DFT results

DD-PBE0 on HSE06 geometries run on ferroelectric orthorhombic HfO2, complex of a Sc dopant on a Hf site and a N dopant on an O site, charge +3, spin 1/2, on the O site with 3 Hf at a mean 2.10 Å, about C1 symmetry, nucleus: Hf with 6 O at 2.04 to 2.23 Å and 1 N at 2.30 Å, 2.3 Å from the atom with the most spin (remark: the electron may be partly the host's own; the isotropic part lacks core polarization) finished: isotropic hyperfine coupling constant of ¹⁷⁷Hf = -7.98 MHz, axial part (A∥ − A_iso)/2 of the ¹⁷⁷Hf hyperfine tensor = 0.87 MHz